First-principles data

We ran hybrid DFT (HSE06) on CdHg$_2$ZnS$_4$ (space group Cm) and found that its lowest optical phonon frequency at Γ (imaginary shown as negative) is 27.33 cm-1.